NbMoO5 in Pmma (on the lattice of IrMoO5) was studied in r²SCAN, where its mean nearest-neighbor separation equals 1.877 Å and its mean distance between the niobium site and the 6 closest atoms equals 1.936 Å.

Ti2Si2O7 in C2/m (ε = +2.25% along [010], all other strain components zero) was studied in PBEsol, where its mean nearest-neighbor separation equals 1.710 Å, its shortest Ti nearest-neighbour distance equals 2.037 Å and its distance from Ti to its farthest first-shell neighbor equals 2.100 Å.

W2Re2S5Te3 in P3m1 (+2% biaxial strain in (0001), no Poisson relaxation) was studied in r²SCAN+D3(BJ), where its mean nearest-neighbor separation equals 2.518 Å, its shortest Te nearest-neighbour distance equals 2.700 Å and its distance from Te to its farthest first-shell neighbor equals 2.768 Å.

InVO4 in I41/a (+3% shear strain between [100] and [001]) was studied in HSE06, where its mean nearest-neighbor separation equals 1.797 Å, its shortest V nearest-neighbour distance equals 1.711 Å and its distance from V to its farthest first-shell neighbor equals 1.725 Å.

ScTiPbN in P-3m1 (with the lattice vectors of ScTiSnN) was studied in r²SCAN, where its mean nearest-neighbor separation equals 2.364 Å and its mean distance between the lead site and the 12 closest atoms equals 3.130 Å.

MnCoCdSi in P4mm (+3.6% biaxial strain in the (100) plane, other dimensions held) was studied in PBEsol, where its mean nearest-neighbor separation equals 2.476 Å, its shortest Co nearest-neighbour distance equals 2.319 Å and its distance from Co to its farthest first-shell neighbor equals 2.319 Å.

PdHg6 in R-3m (on the lattice of PdAu6) was studied in r²SCAN, where its mean nearest-neighbor separation equals 2.755 Å and its average distance from the Hg site to the atoms in its nearest-neighbour shell equals 2.915 Å.

CuSbAs2 in I-42d (+3% biaxial strain in (001), no Poisson relaxation) was studied in r²SCAN, where its mean nearest-neighbor separation equals 2.492 Å, its shortest Sb nearest-neighbour distance equals 2.704 Å and its distance from Sb to its farthest first-shell neighbor equals 2.704 Å.

Within PBEsol, Zn2La in Fd-3m (with the lattice vectors of Zn2Gd) is found to have a mean nearest-neighbor separation of 2.851 Å and a mean distance between the lanthanum site and the 16 closest atoms of 3.197 Å.

Sc3Ti2N4 in R-3m (with the lattice vectors of Sc3Zr2N4) was studied in r²SCAN, where its mean nearest-neighbor separation equals 2.225 Å and its mean distance between the titanium site and the 6 closest atoms equals 2.224 Å.

α-chromium (sheared by +2.25% between the [001] and [110] axes) was studied in r²SCAN, where its mean nearest-neighbor separation equals 2.416 Å, its shortest Cr nearest-neighbour distance equals 2.416 Å and its distance from Cr to its farthest first-shell neighbor equals 2.468 Å.

TaRh2 in Immm (with the lattice vectors of TaPd2) was studied in r²SCAN, where its mean nearest-neighbor separation equals 2.772 Å and its mean distance between the rhodium site and the 12 closest atoms equals 2.804 Å.

LaNiAl in C2/m (sheared by +1.12% between the [010] and [100] axes) was studied in r²SCAN, where its mean nearest-neighbor separation equals 2.524 Å, its shortest Ni nearest-neighbour distance equals 2.461 Å and its distance from Ni to its farthest first-shell neighbor equals 2.805 Å.

MgCdSn2Sb4 in I-4 (on the lattice of MgZnSn2Sb4) was studied in r²SCAN, where its mean nearest-neighbor separation equals 2.775 Å and its mean distance between the cadmium site and the 4 closest atoms equals 2.777 Å.

Within r²SCAN, Sc3Pt2Ga in Immm (+1% biaxial strain in (010), no Poisson relaxation) is found to have a mean nearest-neighbor separation of 2.743 Å, a shortest Ga nearest-neighbour distance of 2.810 Å and a distance from Ga to its farthest first-shell neighbor of 3.588 Å.

Within r²SCAN, vanadium monoselenide in P63/mmc (+2.4% biaxial strain in (10-10), no Poisson relaxation) (remark: not the ground state) is found to have a mean nearest-neighbor separation of 2.711 Å, a shortest Se nearest-neighbour distance of 2.711 Å and a distance from Se to its farthest first-shell neighbor of 2.730 Å.